[r²SCAN] titanium (#194), palladium on a titanium site at an I2-type (0001) stacking fault (remark: this method probably overstates the magnetism): magnetic moment of the palladium atom on the lattice site closest to the fault = 0.01 Bohr magnetons